Calculated properties

DFT (LDA) predicts that monoclinic In₂GaAlAs₃N (space group Pm) has a cell volume per atom of 21 Å³ per atom.
DFT-r2SCAN gives WAu (space group Pm-3m) a cell volume per atom of 17 Å³ per atom.
DFT-PBEsol gives the (100) surface of BiCuSeO (space group P4/nmm) (4.0 Å film) a conduction band minimum below the vacuum level of 3.6 eV.
PBE+D3(BJ) gives a two-dimensional structure of monoclinic Cu₂WS₂Se₂ (space group P2) (1-layer) an energy of cleavage of 0.4 J m-2.